Calculated properties

Zr2Nb4C3As3 (space group C2/c) / r²SCAN / nearest neighbours (Nb–C): 2.25 Å / nearest neighbours (Zr–C): 2.32 Å / nearest neighbours (Nb–As): 2.69 Å
Pd2TaIn (space group P4/mmm) / r²SCAN / nearest neighbours (Pd–Ta): 2.82 Å / nearest neighbours (Pd–In): 2.87 Å
Rb2BaPaS4 (space group P2/m) / r²SCAN+rVV10 / nearest neighbours (Pa–S): 2.71 Å / nearest neighbours (Ba–S): 3.09 Å / nearest neighbours (Rb–S): 3.26 Å
K2PrBiS4 (space group P2/m) / r²SCAN+rVV10 / nearest neighbours (Bi–S): 2.85 Å / nearest neighbours (Pr–S): 2.87 Å / nearest neighbours (K–S): 3.17 Å
GeV2S4 (space group C2/m) / r²SCAN / nearest neighbours (V–S): 2.36 Å / nearest neighbours (Ge–S): 2.63 Å
CsTl2CuCl5 (space group I422) / r²SCAN+U+rVV10 / nearest neighbours (Cu–Cl): 2.25 Å / nearest neighbours (Tl–Cl): 3.13 Å / nearest neighbours (Cs–Cl): 3.46 Å
C15H18N2O4S (space group P-1) / r²SCAN+rVV10 / nearest neighbours (H–N): 1.02 Å / nearest neighbours (C–H): 1.08 Å / nearest neighbours (C–O): 1.23 Å / nearest neighbours (C–N): 1.37 Å / nearest neighbours (C–C): 1.38 Å / nearest neighbours (O–S): 1.44 Å
SrSn3Sb4 (space group Pnma) / r²SCAN+rVV10 / nearest neighbours (Sn–Sb): 2.80 Å / nearest neighbours (Sb–Sb): 2.93 Å / nearest neighbours (Sr–Sb): 3.36 Å
LiGd2Ru (space group Fm-3m) / r²SCAN / nearest neighbours (Gd–Ru): 3.03 Å / nearest neighbours (Li–Gd): 3.03 Å
LaGaSi (space group I41md) / r²SCAN / nearest neighbours (Ga–Si): 2.40 Å / nearest neighbours (La–Si): 3.22 Å
A-site-ordered perovskite TmCu3Mn4O12 / r²SCAN+U / nearest neighbours (Mn–O): 1.92 Å / nearest neighbours (Cu–O): 1.95 Å / nearest neighbours (Tm–O): 2.50 Å
Co(AsF3)2(AsF6)2 (space group P21/c) / r²SCAN+U+rVV10 / nearest neighbours (As–F): 1.71 Å / nearest neighbours (Co–F): 2.03 Å
CaIrZnIn (space group C2/m) / r²SCAN / nearest neighbours (Ir–Zn): 2.55 Å / nearest neighbours (Ir–In): 2.74 Å / nearest neighbours (Ca–Ir): 2.97 Å
Y5Rh2Cu (space group I4/mcm) / r²SCAN / nearest neighbours (Y–Rh): 2.85 Å / nearest neighbours (Y–Cu): 3.19 Å
Ba3B6O11(OH)2 (space group Pc) / r²SCAN / nearest neighbours (H–O): 0.98 Å / nearest neighbours (B–O): 1.33 Å / nearest neighbours (Ba–O): 2.70 Å
YFeCuSi2 (space group I-4m2) / r²SCAN / nearest neighbours (Cu–Si): 2.35 Å / nearest neighbours (Fe–Si): 2.35 Å / nearest neighbours (Y–Si): 3.07 Å
RbInBr6 (space group P1) / r²SCAN+rVV10 / nearest neighbours (Br–Br): 2.40 Å / nearest neighbours (In–Br): 2.52 Å / nearest neighbours (Rb–Br): 3.49 Å
Hf2MnRu (space group Fm-3m) / r²SCAN / nearest neighbours (Hf–Mn): 2.79 Å / nearest neighbours (Hf–Ru): 2.79 Å
SrPd3Pt2 (space group P6/mmm) / r²SCAN / nearest neighbours (Pd–Pt): 2.68 Å / nearest neighbours (Sr–Pt): 3.15 Å
La3WO6Cl3 (space group P63/m) / r²SCAN / nearest neighbours (W–O): 1.93 Å / nearest neighbours (La–O): 2.44 Å / nearest neighbours (La–Cl): 2.98 Å
Na2CuBr4 (space group C2/m) / r²SCAN+rVV10 / nearest neighbours (Cu–Br): 2.43 Å / nearest neighbours (Na–Br): 2.86 Å
Sr2InBi4 (space group P-4m2) / r²SCAN+rVV10 / nearest neighbours (In–Bi): 2.93 Å / nearest neighbours (Bi–Bi): 3.21 Å / nearest neighbours (Sr–Bi): 3.43 Å
Li2AgAs (space group P63/mmc) / r²SCAN / nearest neighbours (Ag–As): 2.59 Å / nearest neighbours (Li–As): 2.61 Å
C13H15ClN4O3 (space group P1) / r²SCAN+rVV10 / nearest neighbours (H–O): 0.98 Å / nearest neighbours (C–H): 1.08 Å / nearest neighbours (C–N): 1.32 Å / nearest neighbours (C–O): 1.42 Å / nearest neighbours (C–Cl): 1.72 Å
YZrGe (space group P4/nmm) / r²SCAN / nearest neighbours (Zr–Ge): 2.96 Å / nearest neighbours (Y–Ge): 3.04 Å
K2Re3Se6 (space group C2/c) / r²SCAN / nearest neighbours (Se–Se): 2.43 Å / nearest neighbours (Re–Se): 2.51 Å / nearest neighbours (K–Se): 3.19 Å
RbU2O5F (space group P4/mmm) / r²SCAN+U / nearest neighbours (U–O): 2.12 Å / nearest neighbours (U–F): 2.29 Å / nearest neighbours (Rb–O): 3.00 Å
YRh2Ga2 (space group P4/nmm) / r²SCAN / nearest neighbours (Rh–Ga): 2.42 Å / nearest neighbours (Y–Rh): 3.15 Å
La3Au3Bi4 (space group I-43d) / r²SCAN+rVV10 / nearest neighbours (Au–Bi): 2.91 Å / nearest neighbours (La–Au): 3.16 Å
Ba2SrRe2O9 (space group R-3m) / r²SCAN / nearest neighbours (Re–O): 1.83 Å / nearest neighbours (Sr–O): 2.71 Å / nearest neighbours (Ba–O): 2.81 Å
HfNiB4 (space group Pbam) / r²SCAN / nearest neighbours (B–B): 1.69 Å / nearest neighbours (Ni–B): 2.16 Å / nearest neighbours (Hf–B): 2.48 Å
GdNiAl (space group P-62m) / r²SCAN / nearest neighbours (Ni–Al): 2.56 Å / nearest neighbours (Gd–Ni): 2.88 Å